Simulation summary

When a hexagonal TiGe(0001) slab in P6<sub>3</sub>/mmc, no. 194 (d<sub>slab</sub> = 10.1 Å) is calculated with r2SCAN (remark: doubtful: the gap is so narrow that the bands may be crossed or inverted), the theoretical smallest direct gap is 0.393 eV.
When a trigonal Te(0001) slab in P3<sub>2</sub>21, no. 154 (d<sub>slab</sub> = 17.9 Å) is calculated with LAK (remark: doubtful: it includes the strain energy of another functional's geometry), the surface energy is 0.50 J/m2.